{"formula": "TaN", "sg": "P-62m", "case": "interstitial Cr diffusion", "xc": "RPBE on r2SCAN geometries", "remark": "not checked against measurements; may not be converged with the cell's size; a lower path may be missing", "highest saddle-point energy along the Cr diffusion path relative to bulk Cr [eV]": 8.57}
{"formula": "Ta", "sg": "Im-3m", "case": "interstitial Ir diffusion", "xc": "optB86b-vdW on r2SCAN geometries", "remark": "not checked against measurements", "highest saddle-point energy along the Ir diffusion path relative to bulk Ir [eV]": 2.98}
{"formula": "WSi2", "sg": "I4/mmm", "case": "interstitial Ge diffusion", "xc": "RPBE on r2SCAN geometries", "remark": "not checked against measurements; may not be converged with the cell's size", "highest saddle-point energy along the Ge diffusion path relative to bulk Ge [eV]": 8.75}
{"formula": "MoSi2", "sg": "I4/mmm", "case": "interstitial Re diffusion", "xc": "RPBE on r2SCAN geometries", "remark": "not checked against measurements; may not be converged with the cell's size", "highest saddle-point energy along the Re diffusion path relative to bulk Re [eV]": 8.41}
{"formula": "Hf", "sg": "P63/mmc", "case": "Ni migration by the interstitial mechanism", "xc": "optB86b-vdW on r2SCAN geometries", "remark": "not checked against measurements; a lower path may be missing", "highest saddle-point energy along the Ni diffusion path relative to bulk Ni [eV]": 1.57}